DFT results

Task: estimate the DFT-PBEsol result for Cd substituting for In (next to 11 Au and 1 In) in Au8In3 (C2/m) (1 in 9).
Answer: substitution energy E_sub -0.05 eV

Q: What does DFT-PBEsol give for Zn substituting for Sc (site 1 of 3) in InSc3O6 (Cm) (16.7% Zn)?
A: The net spin magnetisation per cell is 1 Bohr magnetons and the largest local spin magnetic moment μ_spin is 0.193 Bohr magnetons.

Task: estimate the DFT-r2SCAN result for the (110) face of LiNbOsSn intermetallic (F-43m) (t_film = 6.7 Å).
Answer: work function Φ 3.95 eV

Task: estimate the DFT-r2SCAN result for LaRh2SiP (I4mm).
Answer: DOS within ~0.4 eV of EF 0.509 states/eV per atom

Task: estimate the r²SCAN+rVV10 result for the (010) face of YHfNi2Al4 intermetallic (Amm2) (t_film = 6.1 Å).
Answer: specific surface energy 2.11 J m-2

Q: What does r²SCAN+SOC give for the (100) face of BaMgAg intermetallic (I4/mmm) (t_film = 7.1 Å)?
A: The specific surface energy is 0.54 J m-2.

Task: estimate the rVV10 result for the (001) face of IrSbP (P21/c) (t_film = 11.5 Å).
Answer: work function Φ 4.85 eV

Q: What does DFT-PBEsol give for the (110) face of Ti2NbZn3 intermetallic (P4/mmm) (t_film = 7.9 Å)?
A: The theoretical energy band gap is 0.00 eV.

Task: estimate the HISS result for the (110) face of ZrMoO4 (zirconium molybdenum oxide) (I41/amd) (t_film = 8.8 Å).
Answer: electron affinity (EA) 2.17 eV

Q: What does DFT-PBEsol give for the (110) face of MgRuGa intermetallic (I4mm) (t_film = 6.7 Å)?
A: The specific surface energy is 1.59 J m-2.

Task: estimate the r²SCAN+SOC result for the (110) surface of Pd5Ge (C2/m) (13.3 Å film).
Answer: work function Φ 4.99 eV

Task: estimate the PET-OMat-S (machine-learned potential) result for Sc2Ni4Pt4ZnAu (Pmm2).
Answer: alloy formation enthalpy from the Imm2 parent compounds ScNi2Pt2Au and ScNi2Pt2Zn -7.065 meV atom⁻¹

Q: What does DFT-HSE06 give for the Fe_As defect in enargite (Cu3AsS4) (site fraction 1/4)?
A: The DOS within ~0.4 eV of EF is 0.250 states/eV per atom, the degree of spin polarisation around EF is 47.35 %, the net spin magnetisation per cell is 3.007 Bohr magnetons and the largest local spin magnetic moment μ_spin is 3.702 Bohr magnetons.

Q: What does DFT-r2SCAN give for the Cu_Ge defect in thortveitite-type indium germanate (C2/m) (site fraction 1/6)?
A: The theoretical energy gap between occupied and unoccupied states is 0.486 eV.

Q: What does PET-OMat-S (machine-learned potential) give for Pd3In intermetallic (Pm-3m)?
A: The volume is 16.4 A^3/atom.

Task: estimate the N12 result for Zn substituting for Al in AuAl (Pnma) (6.25% Zn).
Answer: DOS within ~0.4 eV of EF 0.243 states/eV per atom

Task: estimate the SevenNet-l3i5 (machine-learned potential) result for the N_O defect (site 1 of 9) in GaAlO3 (gallium aluminum oxide) (Cm) (site fraction 1/27).
Answer: substitution energy E_sub 4.83 eV

Q: What does DFT-r2SCAN give for Ca2AlO4 (calcium aluminum oxide) (I4/mmm)?
A: The lattice constant a is 3.681 Å and the cell length c is 11.81 Å.

Task: estimate the DFT-PBEsol result for the Ru_La⁰ defect in La2Ru3Co intermetallic (R-3m) (24-site supercell).
Answer: DOS within ~0.4 eV of EF 1.387 states/eV per atom, degree of spin polarisation around EF -14.85 %, net spin magnetisation per cell 3.252 Bohr magnetons and largest local spin magnetic moment μ_spin 1.073 Bohr magnetons

Q: What does DFT-HSE06 give for the (0001) face of Mg4Rh2Ag3 intermetallic (P-3m1) (t_film = 8.4 Å)?
A: The theoretical energy band gap is 0.00 eV.

Task: estimate the vdW-DF2 result for the Ga_Mg defect in magnesium sesquicarbide (Pnnm) (site fraction 1/12).
Answer: substitution energy E_sub 2.99 eV

Task: estimate the DFT-HSE06 result for MgNi4Zn intermetallic (F-43m).
Answer: DOS within ~0.4 eV of EF 0.630 states/eV per atom

Q: What does DFT-r2SCAN give for the (0001) surface of CoNi3Cu2 (P-3m1) (12.2 Å film)?
A: The DOS within ~0.2 eV of EF is 0.994 states/eV per atom, the degree of spin polarisation around EF is -60.71 % and the largest local spin magnetic moment μ_spin is 2.146 Bohr magnetons.

Q: What does HISS give for the (010) face of Mn2TiSe4 (manganese titanium selenide) (Cm) (t_film = 3.5 Å)?
A: The largest local spin magnetic moment μ_spin is 4.612 Bohr magnetons.

Task: estimate the r²SCAN+rVV10 result for the As_Te defect in cubic antiperovskite Na3TeH (site fraction 1/8).
Answer: net spin magnetisation per cell 1 Bohr magnetons and largest local spin magnetic moment μ_spin 0.606 Bohr magnetons

Task: estimate the DFT-r2SCAN result for the (100) surface of InBiO4 (Cmmm) (10.2 Å film).
Answer: average nearest-neighbour interatomic distance 2.085 Å, film thickness (nucleus to nucleus) 9.432 Å and closest atom–atom distance 2.022 Å

Task: estimate the DFT-PBEsol result for Li2SrSe2 (lithium strontium selenide) (P-3m1).
Answer: electron band mass 0.62 m0

Q: What does DFT-PBEsol give for the (010) surface of Ba6PtS5 (C2/m) (13.4 Å film)?
A: The theoretical direct gap Eg,dir is 1.887 eV.

Task: estimate the DFT-r2SCAN result for Ti2MoSb (P4/mmm).
Answer: volume 17.3 A^3/atom

Q: What does DFT-HSE06 give for Rh3CoAl4 intermetallic (P4/mmm)?
A: The theoretical energy band gap is 0.00 eV.

Task: estimate the r²SCAN+rVV10 result for the (001) surface of V3WCr (C2/m) (17.5 Å film) (remark: doubtful: it includes the strain energy of another functional's geometry).
Answer: specific surface energy 3.44 J m-2

Q: What does PBEsol+DMFT give for a neutral H interstitial in K2NbCl6 (P-3m1) (27-atom cell)?
A: The long-time d-shell moment in the paramagnet (maximum over sites) is 0.911 Bohr magnetons and the highest instantaneous on-site magnetic moment of the d electrons is 1.607 Bohr magnetons.